DFT results

The reaction GeH4(g) → GeH3* + H* (dissociative adsorption) at the two atoms of one dimer (bare Si and bare Si) on 2×1-reconstructed Si(001), otherwise Cl-terminated (2.36 nm² slab cell) was studied in transition-state theory on RPBE//r2SCAN+rVV10 (remark: r2SCAN+rVV10 missed its lab check on barriers), where its log10 of the reaction rate per free site in s⁻¹ from the gas at 1 Torr and 400 °C equals 0.7, its log10 of the reaction rate per free site in s⁻¹ from the gas at 1 Torr and 600 °C equals 1.3, its log10 of the reaction rate per free site in s⁻¹ from the gas at 1 Torr and 800 °C equals 1.6 and its log10 of the reaction rate per free site in s⁻¹ from the gas at 1 Torr and 1000 °C equals 1.9.
The etch step (*O)3SiF + HF(g) → (*O)2SiF2 + *OH (HF breaking the Si-O back bond) on amorphous SiO2 with 4.1 OH per nm² (at a site where one Si atom starts bonded to F at 1.58, O at 1.60, O at 1.61, O at 1.63 Å, 1.45 nm² cell) was studied in transition-state theory on ωB97M-V//r2SCAN+rVV10 (remark: r2SCAN+rVV10 missed its lab check on barriers; one patch of a glass that a learned potential made; one site of one small amorphous model; the reference surface relaxed to a lower form; the surface is metastable, as it has a lower form), where its log10 of the reaction rate per free site (s⁻¹) from the gas at 1 Torr and 25 °C equals -12.1, its log10 of the reaction rate per free site (s⁻¹) from the gas at 1 Torr and 250 °C equals -5.9, its log10 of the reaction rate per free site (s⁻¹) from the gas at 1 Torr and 600 °C equals -2.5, its common logarithm of the elementary-step rate constant in s⁻¹ at 25 °C, referenced to the adsorbed state equals -8.6, its common logarithm of the elementary-step rate constant in s⁻¹ at 250 °C, referenced to the adsorbed state equals 0.3 and its common logarithm of the elementary-step rate constant in s⁻¹ at 600 °C, referenced to the adsorbed state equals 5.1.